Crystal & Symmetry & Theory & Formation energy [eV per atom] \\
\hline
LaAgSe$_2$ & Amm2, orthorhombic & HSEsol & -1.38 \\
NiCoAlO$_4$ & Imma, orthorhombic & r2SCAN+U & -1.97 \\